Calculated properties

DFT-r2SCAN run on Al6P2As3Sb (Pmm2), neutral missing P atom (v_P) (site 2 of 2), relative to the pure elements, supercell of 24 atoms finished: formation energy E_f = 4.50 eV
DFT-PBEsol run on Ba3Sr3Ca8 (P-1), neutral Ba on the Ca site (Ba_Ca) (next to 4 Ba, 6 Ca and 2 Sr), relative to the pure elements, supercell of 28 atoms finished: formation energy E_f = 0.06 eV
DFT-PBEsol run on La2Au3Al4Ge (P-4m2), neutral La interstitial, 30-atom cell, from the pure elements finished: formation energy E_f = 3.39 eV
PET-OMat-S+D3(BJ) (machine-learned potential) run on YSc2Ga3N6 (C2/m), neutral missing Ga atom (v_Ga) (site 1 of 2), relative to the pure elements, supercell of 36 atoms finished: formation energy E_f = 5.34 eV
r2SCAN+D3(BJ)-ATM run on Ga8N7P (Cm), neutral missing N atom (v_N) (site 3 of 5), relative to the pure elements, supercell of 32 atoms finished: formation energy E_f = 3.51 eV
r2SCAN+rVV10 run on CaFe4Al8 (I4/mmm), neutral Fe vacancy, 26-atom cell, from the pure elements (remark: doubtful: it includes the strain energy of another functional's geometry) finished: formation energy E_f = 1.92 eV
PET-OMat-S (machine-learned potential) run on Li3ClI2 (Imm2), neutral missing I atom (v_I), relative to the pure elements, supercell of 30 atoms finished: formation energy E_f = 3.19 eV
DFT-HSE06 run on Ga7Al3 (P-1), neutral interstitial O atom (O_i), 30-atom host supercell, Ga-rich regime (remark: doubtful: it includes the strain energy of another functional's geometry) finished: formation energy E_f = -2.69 eV
DFT (LDA) run on TiZn6 (R-3m), neutral missing Zn atom (v_Zn) (next to 1 Ti and 10 Zn), 28-atom host supercell, Zn-rich regime (remark: doubtful: it includes the strain energy of another functional's geometry) finished: formation energy E_f = 1.52 eV
MACE-MPA-0 (machine-learned potential) run on Ca2MnRh3 (R-3m), neutral Rh on the Mn site (Rh_Mn), relative to the pure elements, supercell of 36 atoms finished: formation energy E_f = -0.34 eV
DFT (LDA) run on CaMgP2Se6, neutral Mg-on-P antisite in a sheet, 30-atom cell, from the pure elements (remark: doubtful: it includes the strain energy of another functional's geometry) finished: formation energy E_f = 1.80 eV
DFT-r2SCAN run on MgRhIn2 (Cmcm), neutral Mg on the Rh site (Mg_Rh), relative to the pure elements, supercell of 24 atoms finished: formation energy E_f = 1.81 eV